DFT results

Crystal & Space group & experimental value & Method & Result \\
\hline
monoclinic La$_{12}$Co$_{5}$Ni & C2/m, No. 12 & - & r2SCAN+rVV10 & E$_{form}$ 0.05 eV per atom \\
rhombohedral CoIr$_{2}$Pd & R$\bar{3}$m, No. 166 & - & r2SCAN & E$_{form}$ 0.06 eV per atom \\
Ca3Zn8Sn3 & Immm & - & r2SCAN & Re ε$_{r}$ at 633 nm wavelength -9.7; Im(ε) at 633 nm 22 \\
CuSbS2 & C2/c & CuSbS2 (Pnma): formation enthalpy -119 kJ/mol, or -0.308 eV/atom (298 K, EMF) & r2SCAN+rVV10 & E$_{form}$ -0.17 eV per atom \\
CsKHfSe3 & C2/c & - & r2SCAN+rVV10 & average Bader volume of Cs 40.9 Å^3; average Bader volume of K 22.2 Å^3; average Bader volume of Hf 14.9 Å^3; average Bader volume of Se 42.1 Å^3 \\
monoclinic Ca$_{3}$Zr$_{2}$NbN$_{6}$ & C2/m, No. 12 & - & r2SCAN & single-crystal elastic constant C46 7.7 GPa \\
tetragonal Sr$_{2}$Pt$_{3}$AgGa$_{4}$ & P$\bar{4}$m2, No. 115 & - & r2SCAN & CIE L* 83; a* (CIELAB colour) 0.00; b* 2; CIE 1976 a,b chroma 2 \\
La6P5F & C2/m & - & r2SCAN+rVV10 & computed band-gap energy 0.00 eV \\
tetragonal Ni$_{6}$SnAs & P4/mmm, No. 123 & - & r2SCAN & imaginary part of the interband dielectric function at 0.5 eV 31; imaginary part of the interband dielectric function at 0.75 eV 43; imaginary part of the interband dielectric function at 1 eV 50; imaginary part of the interband dielectric function at 1.25 eV 60; imaginary part of the interband dielectric function at 1.5 eV 52; imaginary part of the interband dielectric function at 2 eV 20 \\
SrMg2PtGa & I4mm & - & r2SCAN & 450 nm reflectance 52 %; 550 nm reflectance 65 %; 633 nm reflectance 72 %; 650 nm reflectance 72 % \\
tetragonal Zr$_{5}$Au$_{4}$In & P4/mmm, No. 123 & - & r2SCAN & spectral width of the indefinite-permittivity range 0.00 eV; interband ε$_{2}$ averaged over 800–2500 nm 34 \\
triclinic CrPSe$_{3}$ & P$\bar{1}$, No. 2 & - & r2SCAN+rVV10 & μ$_{0M}$ 0.32 T \\
tetragonal Hf$_{3}$Cu & P4/mmm, No. 123 & - & r2SCAN & shortest Hf–Cu distance 2.82 angstrom; nearest-neighbour spacing d(Hf–Hf) 3.12 angstrom \\
rhombohedral CsPbSeF & R$\bar{3}$m, No. 166 & - & HSE06 & computed band-gap energy 2.20 eV \\
rhombohedral V$_{5}$Al$_{2}$C$_{3}$ & R$\bar{3}$m, No. 166 & - & r2SCAN & imaginary part of the interband dielectric function at 3 eV 18; imaginary part of the interband dielectric function at 5 eV 14 \\
monoclinic CaMnO$_{2}$ & P2$_{1}$/m, No. 11 & - & r2SCAN+U & effective mass of holes in the [101] direction 0.82 m0; m*$_{h}$,b 7.6 m0 \\